We ran transition-state theory on r2SCAN+rVV10 on the reaction OH* + PhCOOH → C7H5O2* + H2O (PhCOOH = benzoic acid) on amorphous SiO$_2$ surface with an OH density of 4.1 nm⁻² (surface cell area 1.45 nm², p = 10 Pa) (remark: this method missed its lab check on sticking probabilities; an unconfirmed saddle; one patch of a glass that a learned potential made; the slab has a lower form; with estimated vibrations) and found that its Arrhenius E$_a$ of the reaction from the adsorbed state at 250 °C is 1.20 eV, its log₁₀ of the Arrhenius prefactor for the surface reaction starting from the adsorbed state, in s⁻¹, at 250 °C is 14.5, its log10 of the forward rate constant from the adsorbed state (s⁻¹) at 250 °C is 2.9, its log10(k$_{rev}$/s⁻¹) at 250 °C is 6.7 and its base-10 logarithm of the reactive sticking coefficient, 250 °C is -3.2.